Simulation summary

| crystal | space group | theory | result |
|---|---|---|---|
| LaPt2Ga2 | I4/mmm | r²SCAN | mean Bader basin volume V_Bader of La 21.5 Å³; mean Bader basin volume V_Bader of Pt 22.9 Å³; mean Bader basin volume V_Bader of Ga 15.3 Å³ |
| FeB-type YNi | - | r²SCAN | mean Bader basin volume V_Bader of Y 16.9 Å³; mean Bader basin volume V_Bader of Ni 23.2 Å³ |
| Ba5Sn3 | I4/mcm | r²SCAN | mean Bader basin volume V_Bader of Ba 35.6 Å³; mean Bader basin volume V_Bader of Sn 58.5 Å³ |
| K4Ba2GeSb4 | Cc | r²SCAN+rVV10 | mean Bader basin volume V_Bader of K 24.7 Å³; mean Bader basin volume V_Bader of Ba 31.4 Å³; mean Bader basin volume V_Bader of Ge 23.2 Å³; mean Bader basin volume V_Bader of Sb 57.8 Å³ |